Calculated properties

r2SCAN+rVV10 run on (101)-oriented alpha-cristobalite SiO₂ with 4.9 Q3 Si-OH surface sites per nm², band of the O-H stretch of hydrogen-bonded OH bonded to Si (the higher in wavenumber of 2 such; one mode per cell) at the reacting site after the step O-Ru(EtCp)* + N2H4 → O-Ru(NHNH2)* + EtCpH (earlier: Ru(EtCp)(dmpd) binds at O-H and loses dmpd as Hdmpd; dmpd = 2,4-dimethylpentadienyl), supercell cross-section 1.6 nm² (remark: such values missed their lab check in r2SCAN+rVV10; the product may have lower forms) finished: wave number (harmonic) = 3518 cm-1, ν̃_harm with H replaced by ²H = 2564 cm-1
PBEsol at r2SCAN's lattice run on monoclinic HfO₂, (W_{Hf} + Si_{Hf}) complex, charge 0, C1 symmetry, local vibrational mode: the highest of 2, mainly a stretch of O-Si (remark: its lab check passed, but had no case like this) finished: wave number within the harmonic approximation = 897 cm-1
r2SCAN+rVV10 run on OH-terminated amorphous InGaZnO₄ (6.9 OH nm⁻²), loss peak (mostly the umbrella of CH3 bonded to C) in the infrared difference spectrum (after less before, reacting groups only, field normal to the surface, 20 cm-1 line width) of the step O-H* + O-ZnEt* → (O)2Zn* + C2H6 (earlier: ZnEt2 binds at O-H and loses Et as C2H6), supercell cross-section 1.2 nm² (remark: such values missed their lab check in r2SCAN+rVV10; one small patch, and a learned potential made the glass; the product may have lower forms) finished: wave number (harmonic) = 1393 cm-1
rev-vdW-DF2 run on β-Si₃N₄(0001) surface terminated with 6.0 NH₂ and 6.0 NH per nm², band of the bend of SiH bonded to two Cl and N (mixed with the symmetric Si-N stretch of NH bonded to two Si; skeletal bend at SiH bonded to two Cl and N; the lower in wavenumber of 2 such; one mode per cell) at the reacting site after the step N-H* + SiHCl3 → N-SiHCl2* + HCl, supercell cross-section 1.5 nm² (remark: such values missed their lab check in r2SCAN+rVV10; the product may have lower forms) finished: wave number (harmonic) = 771 cm-1
r²SCAN run on wurtzite GaN [P6₃mc, hexagonal], (Be_{Ga} + Be_{Ga}) complex, charge -1, Cs symmetry, local vibrational mode: the highest of 9 (remark: may lie within the host's longitudinal optical band) finished: wave number within the harmonic approximation = 783 cm-1, harmonic LVM frequency for ¹⁵N instead of ¹⁴N at one nitrogen located 1.70 Å from the defect beryllium = 778 cm-1
PBEsol run on Ru(0001), with a quarter layer of O in hcp hollows (2×2), band of the antisymmetric deformation of CH3 bonded to N (mixed with the umbrella of CH3 bonded to N; the higher in wavenumber of 2 such; 16 modes per cell) at the reacting site after the step Hf(NMe2)4 → Hf(NMe2)3* + NMe2*, 1.0 nm² cell (remark: such values missed their lab check in r2SCAN+rVV10; the product may have lower forms) finished: intensity-weighted mean harmonic frequency = 1415 cm-1
r2SCAN+rVV10 run on Si(001)-(2×1):H surface (termination intact outside the sites involved), band of the antisymmetric Si-C stretch of C bonded to four Si (mixed with the Si-Cl stretch of Cl bonded to Si; the lower in wavenumber of 2 such; one mode per cell) at the reacting site after the step SiH2Cl2(g) → SiH2Cl* + Cl* (at the two atoms of one dimer (bare Si and bare C)), supercell cross-section 2.4 nm² (remark: the product may have lower forms) finished: wave number (harmonic) = 591 cm-1, ν̃_harm with H replaced by ²H = 565 cm-1
r2SCAN+rVV10 run on hydroxylated alpha-Al₂O₃ (0001) carrying 15.3 × 10¹⁴ bridging OH/cm², band of the rock of CH2 bonded to two C (mixed with the rock of CH3 bonded to C; one mode per cell) at the reacting site after the step O-H* + Ru(EtCp)2 → O-Ru(EtCp)* + EtCpH, supercell cross-section 1.4 nm² (remark: such values missed their lab check in r2SCAN+rVV10; the product may have lower forms) finished: wave number (harmonic) = 788 cm-1